Within r2SCAN, melilite-type La2Be2GeO7 is found to have a D_calc of 5.45 g/cc, an energy relative to the most stable decomposition products of -21 meV per atom and a cohesive energy of 6.37 eV/atom. Within r2SCAN, Cu2GeTeS2 (Cmc21) is found to have a D_calc of 5.20 g/cc, an energy relative to the most stable decomposition products of 40 meV per atom and a cohesive energy of 3.59 eV/atom. Within LDA, D8m pentatungsten trisilicide is found to have a D_calc of 14.94 g/cc, an energy relative to the most stable decomposition products of 26 meV per atom and a density of states at the Fermi level of 0.50 per eV per atom. In the lab, it shows a density of 14.54 g/cm³ (W5Si3 type). LaLuSe3 (Cmcm) was studied in r²SCAN+rVV10, where its D_calc equals 6.93 g/cc, its energy relative to the most stable decomposition products equals -10 meV per atom and its cohesive energy equals 5.63 eV/atom. Within r²SCAN+rVV10, cadmium indium telluride (R-3m) is found to have a D_calc of 6.77 g/cc, a cohesive energy of 2.75 eV/atom and a density of states at the Fermi level of 0.247 per eV per atom. Measurements on CdIn2Te4 (defect chalcopyrite, I-4) find a density of 5.9 g/cm³. indium(III) arsenide was studied in r²SCAN+rVV10, where its D_calc equals 5.60 g/cc and its cohesive energy equals 3.21 eV/atom. Experimentally, it has a density of 5.67 g/cm³ (zincblende, 300 K) and a cohesive energy of 3.1 eV per atom (298 K). Within r²SCAN+rVV10, beryllium telluride (F-43m) is found to have a D_calc of 5.06 g/cc, an energy relative to the most stable decomposition products of -461 meV per atom and a cohesive energy of 3.66 eV/atom. In the lab, it shows a density of 5.09 g/cm³ (zincblende, calculated (X-ray) density) and a cohesive energy of 661 kJ/mol (heats of formation). SrCaSn (Pnma) was studied in r2SCAN, where its D_calc equals 3.90 g/cc, its energy relative to the most stable decomposition products equals -36 meV per atom and its cohesive energy equals 3.19 eV/atom. ordered In0.2Al0.8Sb (Imm2) was studied in r2SCAN, where its D_calc equals 4.52 g/cc, its energy relative to the most stable decomposition products equals 4 meV per atom and its cohesive energy equals 3.21 eV/atom. Within r2SCAN, FePd2Au (P4/mmm) is found to have a D_calc of 12.85 g/cc, an energy relative to the most stable decomposition products of 23 meV per atom, a cohesive energy of 4.21 eV/atom and a density of states at the Fermi level of 0.32 per eV per atom. Sc6N5 (C2/m) was studied in r²SCAN+rVV10, where its D_calc equals 4.11 g/cc, its energy relative to the most stable decomposition products equals -18 meV per atom, its cohesive energy equals 6.55 eV/atom and its density of states at the Fermi level equals 0.20 per eV per atom. Within r2SCAN, BaAlSiH (P3m1) is found to have a D_calc of 3.78 g/cc, an energy relative to the most stable decomposition products of -75 meV per atom and a cohesive energy of 3.70 eV/atom. Within r²SCAN+rVV10, Dy5CoBi2 (Pnma) is found to have a D_calc of 10.03 g/cc and a density of states at the Fermi level of 0.59 per eV per atom. Within r2SCAN, Bi25O38 (P1) is found to have a D_calc of 8.81 g/cc, an energy relative to the most stable decomposition products of 29 meV per atom and a cohesive energy of 3.87 eV/atom. Within r²SCAN+D4, Ta2PtTe7 (C2/m) is found to have a D_calc of 8.57 g/cc, an energy relative to the most stable decomposition products of 8 meV per atom and a density of states at the Fermi level of 0.15 per eV per atom. Within r2SCAN, weberite-type Na2ZnGaF7 is found to have a D_calc of 3.82 g/cc, an energy relative to the most stable decomposition products of 8 meV per atom and a cohesive energy of 4.01 eV/atom. Ca2Ga2GeO7 (P21) was studied in r2SCAN, where its D_calc equals 4.16 g/cc, its energy relative to the most stable decomposition products equals 23 meV per atom and its cohesive energy equals 5.29 eV/atom. BaSrLuBiO6 (P21) was studied in r2SCAN, where its D_calc equals 7.79 g/cc, its energy relative to the most stable decomposition products equals 12 meV per atom and its cohesive energy equals 5.41 eV/atom. Within r²SCAN+U, Ca3ZnNi4(SO4)8 (C2/m) is found to have a D_calc of 3.48 g/cc and an energy relative to the most stable decomposition products of 21 meV per atom. Within r²SCAN+rVV10, lithium aluminum oxide (P41212) is found to have a D_calc of 2.65 g/cc, an energy relative to the most stable decomposition products of 32 meV per atom and a cohesive energy of 5.75 eV/atom. When it is measured, the density is 2.55 g/cm³ (γ). Li2ReBr6 (C2/m) was studied in r²SCAN+rVV10, where its D_calc equals 4.92 g/cc, its energy relative to the most stable decomposition products equals -36 meV per atom and its cohesive energy equals 3.26 eV/atom. Within LDA, AuCd-type MoIr is found to have a D_calc of 16.74 g/cc, an energy relative to the most stable decomposition products of -81 meV per atom and a density of states at the Fermi level of 0.65 per eV per atom. Within HSE06, Zn3Ni36FeO40 (P-1) is found to have a D_calc of 6.80 g/cc and an energy relative to the most stable decomposition products of 15 meV per atom. Within r²SCAN+U, Ruddlesden-Popper dicalcium manganate (I41/acd) is found to have a D_calc of 4.10 g/cc and an energy relative to the most stable decomposition products of -14 meV per atom. As measured, Ca2MnO4 (K2NiF4 type, I4/mmm) has a density of 4.067 g/cm³ (powder, 298 K, from measured lattice constants, X-ray density). Within r2SCAN, Bi16Zr7SiO40 (Cm) is found to have a D_calc of 9.13 g/cc, an energy relative to the most stable decomposition products of 107 meV per atom and a cohesive energy of 5.12 eV/atom. Ba16CrGe16Si15 (R3) was studied in r2SCAN, where its D_calc equals 4.95 g/cc, its energy relative to the most stable decomposition products equals 70 meV per atom, its cohesive energy equals 3.98 eV/atom and its density of states at the Fermi level equals 0.15 per eV per atom. Within optB86b-vdW, Ba3Sc2O6 (I4/mmm) is found to have a D_calc of 5.43 g/cc and an energy relative to the most stable decomposition products of -10 meV per atom. Within r2SCAN, LaNi3Cu2 (P6/mmm) is found to have a D_calc of 8.47 g/cc, an energy relative to the most stable decomposition products of 1 meV per atom, a cohesive energy of 4.50 eV/atom and a density of states at the Fermi level of 0.56 per eV per atom. Within r2SCAN, NbZn5 (Cmmm) is found to have a D_calc of 7.92 g/cc, an energy relative to the most stable decomposition products of 39 meV per atom, a cohesive energy of 2.40 eV/atom and a density of states at the Fermi level of 0.27 per eV per atom. Cu2Nb3Se6 (Cmc21) was studied in r²SCAN+rVV10, where its D_calc equals 6.75 g/cc, its energy relative to the most stable decomposition products equals 1 meV per atom, its cohesive energy equals 4.91 eV/atom and its density of states at the Fermi level equals 0.32 per eV per atom. Within revTPSS, DyCuAl3 (I4mm) is found to have a D_calc of 5.75 g/cc and a density of states at the Fermi level of 0.25 per eV per atom. Within r2SCAN, Ru3Rh7 (C2/m) is found to have a D_calc of 12.45 g/cc, an energy relative to the most stable decomposition products of 34 meV per atom, a cohesive energy of 5.67 eV/atom and a density of states at the Fermi level of 1.07 per eV per atom.